Calculated properties

crystal; case; functional; remark; result
V_O near the interfaces of a Hf0.5Zr0.5O2/SiO2 bilayer on Si(001); 0.6 Å into the amorphous SiO2 from interface 2, the first interface of SiO2 with Hf0.5Zr0.5O2, at a site bonded to 2 Si; TASK; "one site in one model; a metastable level in HSE06; the carrier is trapped on other atoms nearby; not converged with the cell's size; the same calculation in HSE06 missed its lab check"; (+2/+1) charge transition level above the Si VBM 0.82 eV
Si vacancy with 2 added H atoms near the HfSiO4/Si(001) interface; 3.1 Å into the Si from interface 1, the upper (001) face of Si against HfSiO4; r2SCAN meta-GGA; "one site in one model; one charge is only metastable; the same calculation in HSE06 missed its lab check"; "(+2/+1) charge transition level above the Si VBM -0.22 eV; (-1/-2) charge transition level above the Si VBM 1.20 eV"
dangling O bond (one Si back-bond) in the near-interface region of SiO2 on Si(111); 4.2 Å into the amorphous SiO2 from interface 1; HSE06 hybrid DFT; "one site in one model; the defect moves or rebonds away from this site; its rebonding leaves an atom further out short of a bond; this method missed its lab check"; (+1/0) charge transition level above the Si VBM 0.22 eV
Si monovacancy near the interface between Si2N2O and Si(001); 5.2 Å into the Si from interface 1, at a site bonded to 4 Si; HISS; "one site in one model; a nearby site is lower; a lower state of another sort isn't counted; the same calculation in HSE06 missed its lab check"; (0/-1) charge transition level above the Si VBM 1.18 eV
interstitial H near the Si(001)/Si4O5N2 interface; 1.3 Å into the Si from interface 1, bonded to 1 N at charge +1, bonded to 1 Si at charge -1; r2SCAN meta-GGA; "one site in one model; a metastable level in HSE06; its rebonding leaves an atom further out short of a bond; the same calculation in HSE06 missed its lab check"; (0/-1) charge transition level above the Si VBM 0.30 eV
a Si vacancy near the interface of Al2O3 on Si(001); 8.6 Å into the Si from interface 1, the upper (001) face of Si against Al2O3, at a site bonded to 4 Si; HISS; "one site in one model; one charge is only metastable; a nearby site is lower; a lower state of another sort isn't counted; the same calculation in HSE06 missed its lab check"; (+2/+1) charge transition level above the Si VBM -0.18 eV